Simulation summary

gaseous Mo(dmae), name: (2-dimethylaminoethoxo)molybdenum; binary-encounter-Bethe (BEB) theory on Hartree-Fock orbitals with an ωB97M-V threshold (remark: not checked against measurements; Hartree-Fock's electronic state may differ from DFT's); electron-impact ionization rate coefficient (Maxwellian electrons, kT = 2 eV): 2.3e-15 m³/s; electron-impact ionization rate coefficient (Maxwellian electrons, kT = 3 eV): 9.2e-15 m³/s; electron-impact ionization rate coefficient (Maxwellian electrons, kT = 5 eV): 3.7e-14 m³/s; electron-impact ionization rate coefficient (Maxwellian electrons, kT = 10 eV): 1.5e-13 m³/s
gaseous CClBr3, name: tribromochloromethane; binary-encounter-Bethe (BEB) theory on Hartree-Fock orbitals with an ωB97M-V threshold (remark: not checked against measurements); electron-impact ionization rate coefficient (Maxwellian electrons, kT = 2 eV): 3.6e-16 m³/s; electron-impact ionization rate coefficient (Maxwellian electrons, kT = 3 eV): 3.3e-15 m³/s; electron-impact ionization rate coefficient (Maxwellian electrons, kT = 5 eV): 2.3e-14 m³/s; electron-impact ionization rate coefficient (Maxwellian electrons, kT = 10 eV): 1.2e-13 m³/s
gaseous InMeCl, name: chloro(methyl)indium; binary-encounter-Bethe (BEB) theory on Hartree-Fock orbitals with an ωB97M-V threshold (remark: not checked against measurements); electron-impact ionization rate coefficient (Maxwellian electrons, kT = 2 eV): 4.6e-16 m³/s; electron-impact ionization rate coefficient (Maxwellian electrons, kT = 3 eV): 3e-15 m³/s; electron-impact ionization rate coefficient (Maxwellian electrons, kT = 5 eV): 1.7e-14 m³/s; electron-impact ionization rate coefficient (Maxwellian electrons, kT = 10 eV): 8e-14 m³/s
gaseous NH2OH, name: hydroxylamine; binary-encounter-Bethe (BEB) theory on Hartree-Fock orbitals with an ωB97M-V threshold (remark: not checked against measurements); electron-impact ionization rate coefficient (Maxwellian electrons, kT = 2 eV): 6.8e-17 m³/s; electron-impact ionization rate coefficient (Maxwellian electrons, kT = 3 eV): 6.1e-16 m³/s; electron-impact ionization rate coefficient (Maxwellian electrons, kT = 5 eV): 4.4e-15 m³/s; electron-impact ionization rate coefficient (Maxwellian electrons, kT = 10 eV): 2.5e-14 m³/s
gaseous Ir(allyl)(CO), name: (allyl)(carbonyl)iridium; binary-encounter-Bethe (BEB) theory on Hartree-Fock orbitals with an ωB97M-V threshold (remark: not checked against measurements; Hartree-Fock's electronic state may differ from DFT's); electron-impact ionization rate coefficient (Maxwellian electrons, kT = 2 eV): 9.1e-16 m³/s; electron-impact ionization rate coefficient (Maxwellian electrons, kT = 3 eV): 5.4e-15 m³/s; electron-impact ionization rate coefficient (Maxwellian electrons, kT = 5 eV): 2.8e-14 m³/s; electron-impact ionization rate coefficient (Maxwellian electrons, kT = 10 eV): 1.3e-13 m³/s
gaseous AlMe2I, name: iododimethylaluminium; binary-encounter-Bethe (BEB) theory on Hartree-Fock orbitals with an ωB97M-V threshold (remark: not checked against measurements); electron-impact ionization rate coefficient (Maxwellian electrons, kT = 2 eV): 5.6e-16 m³/s; electron-impact ionization rate coefficient (Maxwellian electrons, kT = 3 eV): 4.2e-15 m³/s; electron-impact ionization rate coefficient (Maxwellian electrons, kT = 5 eV): 2.5e-14 m³/s; electron-impact ionization rate coefficient (Maxwellian electrons, kT = 10 eV): 1.2e-13 m³/s
gaseous HfCp(NMe2)3, name: (cyclopentadienyl)tris(dimethylamido)hafnium; binary-encounter-Bethe (BEB) theory on Hartree-Fock orbitals with an ωB97M-V threshold (remark: not checked against measurements; Hartree-Fock's electronic state may differ from DFT's); electron-impact ionization rate coefficient (Maxwellian electrons, kT = 2 eV): 1.6e-15 m³/s; electron-impact ionization rate coefficient (Maxwellian electrons, kT = 3 eV): 9.8e-15 m³/s; electron-impact ionization rate coefficient (Maxwellian electrons, kT = 5 eV): 5.5e-14 m³/s; electron-impact ionization rate coefficient (Maxwellian electrons, kT = 10 eV): 2.7e-13 m³/s
gaseous TiCl2I, name: dichloroiodotitanium; binary-encounter-Bethe (BEB) theory on Hartree-Fock orbitals with an ωB97M-V threshold (remark: not checked against measurements; its ionization threshold is unsure; Hartree-Fock's electronic state may differ from DFT's); electron-impact ionization rate coefficient (Maxwellian electrons, kT = 2 eV): 5.1e-16 m³/s; electron-impact ionization rate coefficient (Maxwellian electrons, kT = 3 eV): 3.9e-15 m³/s; electron-impact ionization rate coefficient (Maxwellian electrons, kT = 5 eV): 2.4e-14 m³/s; electron-impact ionization rate coefficient (Maxwellian electrons, kT = 10 eV): 1.1e-13 m³/s
gaseous InMe(iPr), name: isopropyl(methyl)indium; binary-encounter-Bethe (BEB) theory on Hartree-Fock orbitals with an ωB97M-V threshold (remark: not checked against measurements); electron-impact ionization rate coefficient (Maxwellian electrons, kT = 2 eV): 1.1e-15 m³/s; electron-impact ionization rate coefficient (Maxwellian electrons, kT = 3 eV): 5.6e-15 m³/s; electron-impact ionization rate coefficient (Maxwellian electrons, kT = 5 eV): 2.7e-14 m³/s; electron-impact ionization rate coefficient (Maxwellian electrons, kT = 10 eV): 1.2e-13 m³/s
gaseous AuCl(CNMe), name: chloro(methyl isocyanide)gold; binary-encounter-Bethe (BEB) theory on Hartree-Fock orbitals with an ωB97M-V threshold (remark: not checked against measurements; Hartree-Fock's electronic state may differ from DFT's); electron-impact ionization rate coefficient (Maxwellian electrons, kT = 2 eV): 5.1e-16 m³/s; electron-impact ionization rate coefficient (Maxwellian electrons, kT = 3 eV): 3.7e-15 m³/s; electron-impact ionization rate coefficient (Maxwellian electrons, kT = 5 eV): 2.2e-14 m³/s; electron-impact ionization rate coefficient (Maxwellian electrons, kT = 10 eV): 1.1e-13 m³/s
gaseous GaH(OtBu), name: (tert-butoxo)hydridogallium; binary-encounter-Bethe (BEB) theory on Hartree-Fock orbitals with an ωB97M-V threshold (remark: not checked against measurements); electron-impact ionization rate coefficient (Maxwellian electrons, kT = 2 eV): 4.3e-16 m³/s; electron-impact ionization rate coefficient (Maxwellian electrons, kT = 3 eV): 3e-15 m³/s; electron-impact ionization rate coefficient (Maxwellian electrons, kT = 5 eV): 1.9e-14 m³/s; electron-impact ionization rate coefficient (Maxwellian electrons, kT = 10 eV): 9.9e-14 m³/s
gaseous Ru(OH)3, name: trihydroxoruthenium; binary-encounter-Bethe (BEB) theory on Hartree-Fock orbitals with an ωB97M-V threshold (remark: not checked against measurements; Hartree-Fock's electronic state may differ from DFT's); electron-impact ionization rate coefficient (Maxwellian electrons, kT = 2 eV): 1.5e-16 m³/s; electron-impact ionization rate coefficient (Maxwellian electrons, kT = 3 eV): 1.3e-15 m³/s; electron-impact ionization rate coefficient (Maxwellian electrons, kT = 5 eV): 9.6e-15 m³/s; electron-impact ionization rate coefficient (Maxwellian electrons, kT = 10 eV): 5.6e-14 m³/s
gaseous MnCl2, name: manganese dichloride; binary-encounter-Bethe (BEB) theory on Hartree-Fock orbitals with an ωB97M-V threshold (remark: not checked against measurements; its ionization threshold is unsure; Hartree-Fock's electronic state may differ from DFT's); electron-impact ionization rate coefficient (Maxwellian electrons, kT = 2 eV): 1.7e-16 m³/s; electron-impact ionization rate coefficient (Maxwellian electrons, kT = 3 eV): 1.7e-15 m³/s; electron-impact ionization rate coefficient (Maxwellian electrons, kT = 5 eV): 1.3e-14 m³/s; electron-impact ionization rate coefficient (Maxwellian electrons, kT = 10 eV): 6.7e-14 m³/s
gaseous WF5(NEt2), name: (diethylamido)pentafluorotungsten; binary-encounter-Bethe (BEB) theory on Hartree-Fock orbitals with an ωB97M-V threshold (remark: not checked against measurements; Hartree-Fock's electronic state may differ from DFT's); electron-impact ionization rate coefficient (Maxwellian electrons, kT = 2 eV): 1.4e-16 m³/s; electron-impact ionization rate coefficient (Maxwellian electrons, kT = 3 eV): 1.4e-15 m³/s; electron-impact ionization rate coefficient (Maxwellian electrons, kT = 5 eV): 1.2e-14 m³/s; electron-impact ionization rate coefficient (Maxwellian electrons, kT = 10 eV): 8.9e-14 m³/s
gaseous BH2(NEt2), name: (diethylamino)borane; binary-encounter-Bethe (BEB) theory on Hartree-Fock orbitals with an ωB97M-V threshold (remark: not checked against measurements); electron-impact ionization rate coefficient (Maxwellian electrons, kT = 2 eV): 2.5e-16 m³/s; electron-impact ionization rate coefficient (Maxwellian electrons, kT = 3 eV): 2.3e-15 m³/s; electron-impact ionization rate coefficient (Maxwellian electrons, kT = 5 eV): 1.6e-14 m³/s; electron-impact ionization rate coefficient (Maxwellian electrons, kT = 10 eV): 9.5e-14 m³/s
gaseous MoClBr2, name: dibromochloromolybdenum; binary-encounter-Bethe (BEB) theory on Hartree-Fock orbitals with an ωB97M-V threshold (remark: not checked against measurements; Hartree-Fock's electronic state may differ from DFT's); electron-impact ionization rate coefficient (Maxwellian electrons, kT = 2 eV): 3.4e-16 m³/s; electron-impact ionization rate coefficient (Maxwellian electrons, kT = 3 eV): 3e-15 m³/s; electron-impact ionization rate coefficient (Maxwellian electrons, kT = 5 eV): 2.1e-14 m³/s; electron-impact ionization rate coefficient (Maxwellian electrons, kT = 10 eV): 1.1e-13 m³/s
gaseous TaO2Br, name: bromodioxotantalum; binary-encounter-Bethe (BEB) theory on Hartree-Fock orbitals with an ωB97M-V threshold (remark: not checked against measurements; Hartree-Fock's electronic state may differ from DFT's); electron-impact ionization rate coefficient (Maxwellian electrons, kT = 2 eV): 1.7e-16 m³/s; electron-impact ionization rate coefficient (Maxwellian electrons, kT = 3 eV): 1.7e-15 m³/s; electron-impact ionization rate coefficient (Maxwellian electrons, kT = 5 eV): 1.2e-14 m³/s; electron-impact ionization rate coefficient (Maxwellian electrons, kT = 10 eV): 6.8e-14 m³/s
gaseous In(O)Me, name: methyloxoindium; binary-encounter-Bethe (BEB) theory on Hartree-Fock orbitals with an ωB97M-V threshold (remark: not checked against measurements); electron-impact ionization rate coefficient (Maxwellian electrons, kT = 2 eV): 4.7e-16 m³/s; electron-impact ionization rate coefficient (Maxwellian electrons, kT = 3 eV): 2.9e-15 m³/s; electron-impact ionization rate coefficient (Maxwellian electrons, kT = 5 eV): 1.5e-14 m³/s; electron-impact ionization rate coefficient (Maxwellian electrons, kT = 10 eV): 6.8e-14 m³/s
gaseous Ti(vinyl)4, name: tetravinyltitanium; binary-encounter-Bethe (BEB) theory on Hartree-Fock orbitals with an ωB97M-V threshold (remark: not checked against measurements; Hartree-Fock's electronic state may differ from DFT's); electron-impact ionization rate coefficient (Maxwellian electrons, kT = 2 eV): 7.1e-16 m³/s; electron-impact ionization rate coefficient (Maxwellian electrons, kT = 3 eV): 5.5e-15 m³/s; electron-impact ionization rate coefficient (Maxwellian electrons, kT = 5 eV): 3.4e-14 m³/s; electron-impact ionization rate coefficient (Maxwellian electrons, kT = 10 eV): 1.7e-13 m³/s
gaseous TiCl2(NH3), name: amminedichlorotitanium; binary-encounter-Bethe (BEB) theory on Hartree-Fock orbitals with an ωB97M-V threshold (remark: not checked against measurements; Hartree-Fock's electronic state may differ from DFT's); electron-impact ionization rate coefficient (Maxwellian electrons, kT = 2 eV): 4.7e-16 m³/s; electron-impact ionization rate coefficient (Maxwellian electrons, kT = 3 eV): 3.4e-15 m³/s; electron-impact ionization rate coefficient (Maxwellian electrons, kT = 5 eV): 2e-14 m³/s; electron-impact ionization rate coefficient (Maxwellian electrons, kT = 10 eV): 9.8e-14 m³/s
gaseous ZrF3, name: zirconium trifluoride; binary-encounter-Bethe (BEB) theory on Hartree-Fock orbitals with an ωB97M-V threshold (remark: not checked against measurements; Hartree-Fock's electronic state may differ from DFT's); electron-impact ionization rate coefficient (Maxwellian electrons, kT = 2 eV): 2.1e-16 m³/s; electron-impact ionization rate coefficient (Maxwellian electrons, kT = 3 eV): 1.2e-15 m³/s; electron-impact ionization rate coefficient (Maxwellian electrons, kT = 5 eV): 6.5e-15 m³/s; electron-impact ionization rate coefficient (Maxwellian electrons, kT = 10 eV): 3.4e-14 m³/s
gaseous Sn(acac), name: (acetylacetonato)tin; binary-encounter-Bethe (BEB) theory on Hartree-Fock orbitals with an ωB97M-V threshold (remark: not checked against measurements); electron-impact ionization rate coefficient (Maxwellian electrons, kT = 2 eV): 2.2e-15 m³/s; electron-impact ionization rate coefficient (Maxwellian electrons, kT = 3 eV): 8.9e-15 m³/s; electron-impact ionization rate coefficient (Maxwellian electrons, kT = 5 eV): 3.6e-14 m³/s; electron-impact ionization rate coefficient (Maxwellian electrons, kT = 10 eV): 1.4e-13 m³/s
gaseous VI, name: vanadium monoiodide; binary-encounter-Bethe (BEB) theory on Hartree-Fock orbitals with an ωB97M-V threshold (remark: not checked against measurements; its ionization threshold is unsure; Hartree-Fock's electronic state may differ from DFT's); electron-impact ionization rate coefficient (Maxwellian electrons, kT = 2 eV): 1.1e-15 m³/s; electron-impact ionization rate coefficient (Maxwellian electrons, kT = 3 eV): 6.2e-15 m³/s; electron-impact ionization rate coefficient (Maxwellian electrons, kT = 5 eV): 2.8e-14 m³/s; electron-impact ionization rate coefficient (Maxwellian electrons, kT = 10 eV): 1e-13 m³/s
gaseous Hf(NMe2)2(OEt), name: bis(dimethylamido)(ethoxo)hafnium; binary-encounter-Bethe (BEB) theory on Hartree-Fock orbitals with an ωB97M-V threshold (remark: not checked against measurements; Hartree-Fock's electronic state may differ from DFT's); electron-impact ionization rate coefficient (Maxwellian electrons, kT = 2 eV): 2.1e-15 m³/s; electron-impact ionization rate coefficient (Maxwellian electrons, kT = 3 eV): 9.4e-15 m³/s; electron-impact ionization rate coefficient (Maxwellian electrons, kT = 5 eV): 4.4e-14 m³/s; electron-impact ionization rate coefficient (Maxwellian electrons, kT = 10 eV): 2e-13 m³/s